Compound, Symmetry, Case, Theory, Remark, Density of states within about 0.4 eV of the Fermi level [states/eV per atom]
C18H8N4Se2, "C2/m, no. 12", under an applied pressure of 1 GPa, HSE06+D3(BJ), -, 0.065
Ca6VSO7, "F-43m, no. 216", -, PBEsol, "doubtful: the average over energy may be far from the value at the Fermi level itself, and can even change the other way", 0.273